Computed values

nickel germanate (Ni2GeO4) (I41/amd, no. 141), point defect Bi(Ge), 1 in 4
functional: SOGGA
calculated energy gap between occupied and unoccupied states: 0.000 eV

magnesium germanium arsenide (MgGeAs2) (I-42d, no. 122), point defect Ta(Ge), 1 in 8
functional: PBE0
calculated energy gap between occupied and unoccupied states: 1.425 eV
total spin moment m_s of the cell: 1 Bohr magnetons
maximum atom-resolved spin moment: 0.589 Bohr magnetons